{"formula": "SrNaP", "sg": "#189", "case": "+0.5% isotropic strain within the (0001) plane", "xc": "PET-MAD-S 1.6 (machine-learned potential)", "remark": "without LO-TO splitting", "highest zone-center phonon [cm⁻¹]": 252}
{"formula": "Al₂GaIn₂Sb₅", "sg": "#8", "xc": "HSE06@PBE", "calculated smallest direct gap [eV]": 0.721}
{"formula": "WMnF₆", "sg": "#148", "xc": "PET-OMat-S (machine-learned potential)", "shear modulus (Hill average) [GPa]": 14.21, "Young's modulus (Hill average) [GPa]": 30.84, "elastic constant C11 [GPa]": 27.96, "elastic constant C12 [GPa]": -7.00, "elastic constant C13 [GPa]": 11.49, "elastic constant C33 [GPa]": 41.09}
{"formula": "cobalt monosilicide", "sg": "#194", "xc": "PET-OMat-S (machine-learned potential)", "energy relative to the P213 structure [meV/atom]": 248.1}
{"formula": "Sn₂CuAuNi₄", "sg": "#166", "xc": "GGA-PBE", "remark": "without LO-TO splitting", "highest zone-center phonon [cm⁻¹]": 208}
{"formula": "calcite-type indium borate", "xc": "GGA-PBE", "calculated smallest direct gap [eV]": 2.849}
{"formula": "Zr₂SrBaO₆", "sg": "#123", "case": "-2% isotropic strain within the (001) plane", "xc": "r²SCAN", "calculated band gap [eV]": 3.8}
{"formula": "Al₂RhRu", "sg": "#10", "case": "P4/mmm-ordered", "xc": "GGA-PBE", "volume [Å³ per atom]": 14}
{"formula": "VTiTe₄", "case": "2D sheet", "xc": "GGA-PBEsol", "mean distance to the nearest neighbour [Å]": 2.700, "height between the outermost atoms [Å]": 3.536, "lattice constant a [Å]": 3.600, "lattice constant b [Å]": 6.178, "mean distance from the Te site to its 3 nearest neighbours [Å]": 2.711}
{"formula": "Mg₂BaP₂", "sg": "#164", "case": "+1.5% isotropic strain within the (0001) plane", "xc": "LDA", "calculated smallest direct gap [eV]": 1.733}
{"formula": "CuCd4As3", "sg": "P-6m2", "case": "at 1.5 GPa", "xc": "GGA-PBEsol", "lattice constant a [Å]": 4.695, "lattice constant c [Å]": 8.632, "density [g/cm³]": 7.436, "mean distance to the nearest neighbour [Å]": 2.716, "shortest distance from As to its first shell of neighbours [Å]": 2.580, "longest distance from As to its first shell of neighbours [Å]": 3.026}
{"formula": "silicon diselenide", "sg": "#152", "case": "(0001)-plane biaxial strain: +1%, cell clamped out of plane", "xc": "GGA-PBEsol", "energy relative to the unstrained cell [meV/atom]": 0.610, "mean in-plane stress, positive in tension [GPa]": 0.598}
{"formula": "MoWSi₄", "sg": "#12", "case": "+1% isotropic strain within the (001) plane", "xc": "PET-OMAD-S (machine-learned potential)", "energy relative to the unstrained cell [meV/atom]": 3.598, "mean in-plane stress, positive in tension [GPa]": 4.379}
{"formula": "Sn₂Au₃Pd", "sg": "#12", "case": "+1.5% isotropic strain within the (001) plane", "xc": "PET-MAD-S 1.6 (machine-learned potential)", "energy relative to the unstrained cell [meV/atom]": 1.748, "mean in-plane stress, positive in tension [GPa]": 0.893}
{"formula": "tungsten diselenide", "case": "2D sheet, both in-plane lattice constants changed by +0.5%", "xc": "r²SCAN", "hole mass (harmonic mean over directions) [m_e]": 0.411, "energy relative to the unstrained cell [meV/atom]": 0.549, "mean in-plane stress, positive in tension [N/m]": 0.769}
{"formula": "ZnCdBeSe₃", "sg": "#156", "xc": "GGA-PBEsol", "formation energy [eV per atom]": -0.6}